Computed values

a-InGaZnO4 at a low density of 5.53 g/cm³, Ga atom (bonded to 4 O at 1.82 to 1.91 Å), defect-free, quenched sample 6
functional: r²SCAN
remark: such values missed their lab check; a learned potential made the glass; the sign means little, as η is near 1
quadrupole coupling C_Q of ⁷¹Ga: 17.8 MHz
field-gradient asymmetry η: 0.96

amorphous 4:2:3 indium-gallium-zinc oxide, Ga atom (bonded to 4 O; 3.36 Å from the defect) at an O vacancy holding one H (charge -1; as H on metal; the missing O was bonded to 3 In; nearest metals In at 1.4 Å, In at 2.1 Å, In at 2.3 Å, Zn at 2.9 Å and Zn at 3.3 Å)
functional: HSE06 on r²SCAN geometries
remark: such values missed their lab check; a learned potential made the glass; it may ionize in a larger cell; metals trap two of the electrons, and in HSE06 such forms are almost never as stable as charge +1
quadrupole coupling C_Q of ⁷¹Ga: 16.2 MHz

amorphous 2:1:1 indium-gallium-zinc oxide, Ga atom (bonded to 4 O at 1.84 to 1.91 Å), defect-free, quenched sample 4
functional: r²SCAN with semicore states
remark: such values missed their lab check; a learned potential made the glass
quadrupole coupling C_Q of ⁷¹Ga: 13.5 MHz

amorphous 5:1:3 indium-gallium-zinc oxide, Ga atom (bonded to 4 O at 1.79 to 1.93 Å), defect-free, quenched sample 4
functional: r²SCAN with semicore states
remark: such values missed their lab check; a learned potential made the glass
quadrupole coupling C_Q of ⁷¹Ga: -22.4 MHz

non-crystalline Ga2O3, Ga atom (bonded to 5 O; to 4 O without the defect; 2.56 Å from the defect) at interstitial H (charge -1; as a hydroxyl; nearest metals Ga at 2.6 Å, Ga at 2.6 Å, Ga at 2.8 Å, Ga at 2.9 Å and Ga at 3.1 Å)
functional: r²SCAN
remark: such values missed their lab check; a learned potential made the glass; metals trap two of the electrons, and in HSE06 such forms are almost never as stable as charge +1; includes a lasting rearrangement of the glass
quadrupole coupling C_Q of ⁷¹Ga: -16.4 MHz
field-gradient asymmetry η: 0.72

amorphous 1:3:6 indium-gallium-zinc oxide, Ga atom (bonded to 4 O at 1.83 to 1.92 Å) (the higher in coupling of 2 such), defect-free, quenched sample 1
functional: HSE06 on r²SCAN geometries
remark: such values missed their lab check; a learned potential made the glass
quadrupole coupling C_Q of ⁷¹Ga: 21.7 MHz

amorphous 1:1:2 indium-gallium-zinc oxide, Ga atom (bonded to 4 O; 3.22 Å from the defect) at an O vacancy (charge 0; the missing O was bonded to 2 Ga and 1 Zn; nearest metals Ga at 1.5 Å, Ga at 1.8 Å, Ga at 3.2 Å, Zn at 3.3 Å and Zn at 3.4 Å)
functional: r²SCAN
remark: such values missed their lab check; a learned potential made the glass; includes a lasting rearrangement of the glass; the sign means little, as η is near 1
quadrupole coupling C_Q of ⁷¹Ga: 14.3 MHz
field-gradient asymmetry η: 0.93

gallium zinc oxide (amorphous, 1 Ga per 2 Zn), Ga atom (bonded to 4 O; 3.84 Å from the defect) at an O vacancy (charge 0; the missing O was bonded to 2 Ga and 2 Zn; nearest metals Ga at 1.6 Å, Ga at 1.7 Å, Zn at 2.6 Å, Zn at 2.8 Å and Zn at 3.3 Å)
functional: HSE06 on r²SCAN geometries
remark: such values missed their lab check; a learned potential made the glass; includes a lasting rearrangement of the glass
quadrupole coupling C_Q of ⁷¹Ga: -7.7 MHz